Simulation summary

HfTiInN [P-3m1, no. 164], (11-20) surface plane, 7.9 Å film / BEEF-vdW / vacuum work function: 3.72 eV
Fe5CoNi4 [P4/mmm, no. 123] / HSE (remark: doubtful: it includes the strain energy of another functional's geometry) / heat of formation: -0.14 eV/atom
avogadrite (KBF4) [Pnma], (100) surface, 8.6 Å film / vdW-DF3-opt2 / electron affinity χ: 1.55 eV
hafnon (HfSiO4), Rh substituting for Hf (Rh_Hf), 1 in 8 / GGA-PBEsol / net spin magnetization integrated over the cell: 1 Bohr magnetons / largest local magnetic moment (spin contribution): 0.500 Bohr magnetons
MgTi5N6 [C2/m, no. 12], Sn substituting for Ti (Sn_Ti) (site 1 of 3), 1 in 15 / BEEF-vdW / average DOS within approximately ±0.4 eV of the Fermi level: 0.316 states/eV per atom
Nb3W4Mo [P4mm], (110) surface, 4.5 Å film / HSE / calculated band-gap energy: 0.00 eV
Cu2AlGaSe2Te2 [C2, no. 5] / GGA-PBEsol / directionally averaged hole effective mass (harmonic mean): 0.170 m_0 / polycrystalline shear modulus in the Voigt-Reuss-Hill approximation: 27.17 GPa / Young's modulus (Voigt–Reuss–Hill average): 71.34 GPa / highest Gamma-point phonon wavenumber of the calculated cell: 326.9 cm^-1 / enthalpy of mixing ΔH_mix from the I212121 end members CuAlSeTe and CuGaSeTe: 0.549 meV per atom / Poisson's ratio (Voigt–Reuss–Hill average): 0.313
IrRhNi2Al4, film, in (11-20) orientation,, about 8 Å thick ({110} on the underlying cubic axes), with Co for the outermost Al / N12 / average DOS within approximately ±0.2 eV of the Fermi level: 1.255 states/eV per atom / spin polarization around the Fermi energy: -67.43 % / largest local magnetic moment (spin contribution): 1.620 Bohr magnetons
β-UCdO4, (010) surface plane, 7.1 Å film / HSE / electron affinity χ: 4.01 eV
Hf2N [P-3m1, no. 164] / r²SCAN / average volume per atom: 15.5 A^3/atom
Sn4Cd3HgSe8 [R3m, no. 160] / BEEF-vdW / enthalpy of mixing ΔH_mix from the R3m end members SnHgSe2 and SnCdSe2: 0.624 meV per atom
SnSeTe [Pnma], (001) surface, 8.8 Å film / r²SCAN (remark: doubtful: it includes the strain energy of another functional's geometry) / γ_surf: 0.15 J m-2